Calculated properties

The ligand transfer F* + HBr → Br* + HF, which hands Br to a top Sc atom (originally bonded to 5 F) on ScF3(100), fivefold site (1.62 nm² cell) was studied in ωB97M-V//r²SCAN+rVV10 (remark: not checked against measurements), where its reaction energy (from the separated reactants to the separated products) equals -0.09 eV, its reaction energy (from the separated reactants to the adsorbed products, before desorption) equals -0.38 eV and its desorption energy of the gaseous product equals 0.29 eV.
Within transition-state theory with Eckart tunneling on ωB97M-V//ωB97X-D3(BJ), the gas-phase oxidative addition Ru(CH2CHCH2)2 + CH3CH2I → Ru(CH2CHCH2)2(C2H5)I (remark: this method missed its lab check on rates; part of the path wasn't followed, so the barrier may be higher; overstated, as the saddle lies below the reactants; may be far slower at low pressure; backside and radical paths weren't searched) is found to have a log10 of the rate constant in cm³ molecule⁻¹ s⁻¹ (100 °C, high-pressure limit) of -10.9, a log10 of the rate constant in cm³ molecule⁻¹ s⁻¹ (200 °C, high-pressure limit) of -12.0, a log10 of the rate constant in cm³ molecule⁻¹ s⁻¹ (300 °C, high-pressure limit) of -12.6 and a log10 of the rate constant in cm³ molecule⁻¹ s⁻¹ (400 °C, high-pressure limit) of -13.1.
acetic acid adsorbed on GaN(0001), with H on three in four of the top Ga atoms (coverage 0.95 per nm², intact) was studied in r²SCAN+rVV10 (remark: the slab has an unscreened polarization field; at best metastable, as a reacted form is lower in r2SCAN+rVV10), where its shortest bond from adsorbate O to surface Ga equals 1.95 Å, its largest change in C-O bond length on adsorption equals -0.058 Å, its largest change in O-H bond length on adsorption equals 0.033 Å and its largest change in C-C bond length on adsorption equals -0.013 Å.
The band of the antisymmetric Si-O stretch of O bonded to two Si (one mode per cell) at the reacting site before the step O-SiMe3* + ZrCp(NMe2)3 → O-Zr(C5H5)(NMe2)2* + SiMe3(NMe2) (earlier: SiMe3(NMe2) binds at O-H and loses NMe2 as HNMe2) on (101)-oriented alpha-cristobalite SiO2 with 4.9 Q3 Si-OH surface sites per nm² (1.6 nm² cell) was studied in rev-vdW-DF2 (remark: such values missed their lab check in r2SCAN+rVV10), where its harmonic wavenumber equals 1041 cm-1.
Within PBEsol ΔSCF on r²SCAN+rVV10 geometries, an O atom (in C4H12O4Ti; bonded to C and Ti, and to Si of the surface) of reacted Ti(OMe)4 (turned into C4H13O5Ti (with OH from the slab, on Si)) on Si(100)-(2×1) with one OH and one H coadsorbed on each dimer in a non-alternating arrangement along the row (coverage 0.85 per nm²) (remark: not checked against measurements; the surface is metastable, as it has a lower form; other products may be lower) is found to have a core-level O 1s binding-energy shift (relative to O bonded to C and Ti in gaseous Ti(OMe)4) of 0.04 eV.
A N–Sc defect pair (N_O–Sc_Zr) in m-zirconium(IV) oxide (charge -1, spin 1/2, on the O site with 4 Zr at a mean 2.21 Å, about C1 symmetry, nucleus: Zr with 6 O at 2.09 to 2.25 Å and 1 N at 2.21 Å, 2.21 Å from the atom with the most spin) was studied in DD-PBE0 on HSE06 geometries (remark: this charge is never the stable one; the isotropic part is numerically unsure by about 3 MHz; the isotropic part lacks core polarization), where its isotropic ⁹¹Zr hyperfine coupling a equals 10.2 MHz.
A C atom (in C10H8Mg; bonded to H and 2 C, and to 3 Ta of the surface) of reacted MgCp2 (split into C10H8Mg (on Ta) and 2 × H (on Ta)) on bare Ta(110) (coverage 0.81 per nm²) was studied in r²SCAN+rVV10 (remark: other products may be lower), where its bond length C-H equals 1.17 Å, its shortest bond length C-C equals 1.49 Å, its longest bond length C-C equals 1.50 Å, its shortest bond length C-Ta (to the surface) equals 2.35 Å, its longest bond length C-Ta (to the surface) equals 2.58 Å and its height above the adsorbate-free surface's top heavy atom equals 1.8 Å.
Within rev-vdW-DF2 with spin-orbit coupling, bilayer Al2Te3 in the α-In2Se3 structure with oppositely polarized layers (tetrahedral sides inward, AcBbA BcCaB stacking) (sites lettered from the bottom, anions in capitals) (remark: not checked against measurements) is found to have a mean electrostatic potential at the upper layer's atoms minus the lower's of -22.7 mV.
CH3CH(CH3)NC(CH3)N(ads) → CH3CH(CH3)NCCH3(ads) + N(ads) on Al/Cu-terminated θ-CuAl2(101) was studied in harmonic transition-state theory on RPBE//rev-vdW-DF2 (remark: the surface itself rearranges), where its log10 of the forward rate constant in s⁻¹ (200 °C) equals -3.0, its log10 of the forward rate constant in s⁻¹ (300 °C) equals -0.4 and its log10 of the forward rate constant in s⁻¹ (400 °C) equals 1.4.
An O–O defect pair (O_i–O_i) in hafnium(IV) oxide (HfO2) (space group Pca21) (charge +2, at a 3-fold site of O, C1 symmetry, local vibrational mode: the highest of 3, mainly a stretch of O-O) was studied in DFT (r2SCAN), where its share of the mode's kinetic energy (on the O with the shortest nearest-neighbour distance of the defect's 3) equals 0.55 and its share of the mode's kinetic energy (on an O 1.46 Å from the defect's O) equals 0.43.
Within rev-vdW-DF2, an antiparallel bilayer of boron phosphide in Ab Ba stacking (sites lettered from the bottom, anions in capitals) (remark: not checked against measurements) is found to have a valence band maximum relative to the vacuum above of -5.288 eV and a conduction band minimum relative to the vacuum above of -4.393 eV.
Within DD-PBE0 on HSE06 geometries, Ca on Al's site in alpha-Al2O3 (space group R-3c) (charge +1, spin 1, about C1 symmetry, nucleus: Al with 6 O at 1.80 to 2.12 Å, 2.12 Å from the atom with the most spin) is found to have a quadrupole coupling eQVzz/h of ²⁷Al of -6.69 MHz and a net spin on the atom (in its Voronoi cell) of -0.008 electrons.